When ZrTi2Co6Sn3 [Immm] is calculated with GGA-PBEsol, the energy of mixing ΔE_mix (reference states: ZrCo2Sn and TiCo2Sn, both in space group Fm-3m) is 8.853 meV/atom, the isotropic Poisson ratio (VRH) is 0.300, the polycrystalline longitudinal sound velocity is 5.736 km/s, the transverse sound velocity v_t of the polycrystalline aggregate is 3.063 km/s and the Θ_D (elastic) is 422.6 K.
When AlAsS4 [I-4] is calculated with PET-MAD-S 1.6+D3(BJ) (machine-learned potential), the direction-averaged lattice contribution to the thermal conductivity at 300 K is 6.708 W/m·K, the 300 K lattice thermal conductivity (LTC) transverse to the c axis is 5.775 W/m·K, the κ_L,c(300 K) is 8.575 W/m·K and the direction-averaged lattice contribution to the thermal conductivity at 300 K with every element isotopically pure is 6.753 W/m·K.
When Rb2ZrCl2I4 [C2/m] (+1.5% isotropic strain within the (001) plane) is calculated with GGA-PBEsol (remark: without LO-TO splitting), the maximum zone-center phonon frequency (no LO-TO splitting) is 310 cm-1.
When Cs2K2OAt2 [I4/mmm] is calculated with SG4, the maximum zone-centre vibrational frequency of the computational cell is 260.8 cm-1.
When Ga6PAs4Sb [Pmm2] is calculated with PET-OMAD-S (machine-learned potential) (remark: without LO-TO splitting), the maximum zone-center phonon frequency (no LO-TO splitting) is 336 cm-1.
We ran HSE on wurtzite InSb (+1.8% shear, axes [1-100] and [0001]) (remark: doubtful: the gap is so narrow that the bands may be crossed or inverted) and found that its theoretical bandgap energy is 0.1 eV. In experiments on unstrained InSb (ZnS type, F-43m), the band gap is 0.17 eV (298 K).
When Mg2SeTe [I-42d] (-2.4% biaxial strain in the (001) plane) is calculated with GGA-PBEsol, the cell volume per atom is 29 Å³ per atom.
When ScHfTaO6 [P42nm] is calculated with GGA-PBEsol, the theoretical direct band gap is 3.523 eV.
When MgAg2SiS4 [I-4] is calculated with DFT-LDA, the hole effective mass (harmonic mean over directions) is 1.075 m₀.
When Zr2MoPt [Fm-3m] is calculated with GGA-PBEsol, the theoretical bandgap energy is 0.0 eV.
We ran PET-OMat-S (machine-learned potential) on ordered LiBa0.5Ca0.5As [P-3m1] and found that its cell volume per atom is 24 Å³ per atom.
We ran r²SCAN on MgPtSi [P4/nmm] and found that its heat of formation is -0.5 eV atom⁻¹.
When TiNbMoSi [P4mm] is calculated with GGA-PBEsol, the heat of formation is -0.4 eV atom⁻¹.
When PdCu7 [Fm-3m] is calculated with r²SCAN (remark: without LO-TO splitting), the maximum zone-center phonon frequency (no LO-TO splitting) is 273 cm-1.
We ran HISS on HfPd2Ni [I4/mmm] and found that its cell volume per atom is 15 Å³ per atom.
We ran rVV10 on Mo3S4Se2 [Cm] and found that its heat of formation is -0.7 eV atom⁻¹.
When ZnSiO3 [Pm-3m] is calculated with RPA@r2SCAN, the heat of formation is -2.0 eV atom⁻¹. In experiments on ZnSiO3 (phase not stated), the formation enthalpy is -1260 kJ/mol (298 K).
We ran rVV10 on TiPtS3Te [P3m1] and found that its minimum optical phonon frequency ω_min at the Γ point (imaginary modes negative) is 24.60 cm-1.
When CsAgCdTe2 [I-4m2] is calculated with mBEEF (remark: doubtful), the hole effective mass (harmonic mean over directions) is 0.542 m₀.
We ran HSE12 on Zn2PbO4 [Fd-3m] and found that its electron band mass is 0.19 m₀.
When NiAl4Ga [P4/mmm] is calculated with r²SCAN, the density of states within about 0.2 eV of the Fermi energy is 0.227 states/eV per atom.
We ran PET-OMat-S (machine-learned potential) on K2Na2SiCN4 [Cm] and found that its cell volume per atom is 19 Å³ per atom.
When 2H-YCuO2 [P63/mmc] (uniaxially strained by -1.6% along [0001]) is calculated with r²SCAN, the theoretical bandgap energy is 2.9 eV. When unstrained YCuO2 (phase not stated) is measured, the optical gap is 3.5 eV.
When Co3IrGeSi3 [R3] is calculated with r²SCAN, the cell volume per atom is 12 Å³ per atom.